## amorphous InGaZnO4 of low density (5.24 g/cm³), Ga atom (bonded to 4 O; 3.04 Å from the defect) at an O vacancy holding two H (charge +2; as one H on metal and a hydroxyl; the missing O was bonded to 2 Ga and 1 Zn; nearest metals Ga at 1.7 Å, Ga at 1.9 Å, In at 4.0 Å, Ga at 4.0 Å and Zn at 4.2 Å)
r²SCAN results
remark: not checked against measurements; a learned potential made the glass; without the cell's charged background, about 0.2 eV higher per unit of positive charge; with the core hole its sign may differ
Ga 1s XPS binding energy shift (initial-state approximation) referenced to the mean of all Ga sites in the defect-free film: 0.13 eV
initial-state Ga 1s core-level shift (CLS) from the same atom's binding energy in the pristine structure: 0.22 eV